Calculated properties

Q: What does r2SCAN meta-GGA give for cubic perovskite BaNbO3?
A: The unscreened Drude ħω_p is 4.67 eV, the first (lowest) plasmon energy is 2.12 eV, the extent of the optically clear region above the plasmon energy is 0.56 eV, the −ε1/ε2 at 633 nm is 3.3, the solar absorptance αs (opaque) is 38 % and the visible light transmission (VLT) through a 10 nm film is 97 %.

Q: What does r2SCAN meta-GGA give for Na3Ca2NbO6 (Fddd, #70)?
A: The average electron effective mass is 1.80 m0.

Q: What does r2SCAN meta-GGA give for Ho3Cu4Ge4 (Immm, #71)?
A: The Bader partial charge averaged over Ho sites is 1.58 e, the Bader partial charge averaged over Cu sites is -0.24 e and the Bader partial charge averaged over Ge sites is -0.94 e.

Q: What does r²SCAN+rVV10 give for CsNa2PuI6 (R3, #146)?
A: The splitting between the top valence band and the next same-spin band is 0.13 eV and the ΔE to VB top of opposite spin is 0.80 eV.

Q: What does r2SCAN meta-GGA give for CaNi2As2 (P-3m1, #164)?
A: The magnitude of CQ(Ni) is 17.9 MHz, the position of the highest-frequency peak in the nickel NQR spectrum is 8.96 MHz, the Vzz(As) is -3.34 ×10²¹ V/m², the EFG asymmetry (As) is 0.00, the magnitude of CQ(As) is 25.2 MHz and the position of the highest-frequency peak in the arsenic NQR spectrum is 12.6 MHz.

Q: What does r2SCAN meta-GGA give for LaIr12B6 (R-3m, #166)?
A: The elastic stiffness constant C11 is 372 GPa, the elastic stiffness constant C12 is 287 GPa, the elastic stiffness constant C13 is 204 GPa, the elastic stiffness constant C33 is 471 GPa, the elastic stiffness constant C44 is 122 GPa and the elastic stiffness constant C14 is -14.8 GPa.

Q: What does r²SCAN+rVV10 give for Ba2InPbP (P2_1/m, #11)?
A: The N(EF) is 0.027 per eV per atom.

Q: What does r2SCAN meta-GGA give for VMoCr2 (P4/mmm, #123)?
A: The magnetic moment per atom is 0.16 μ_B/atom.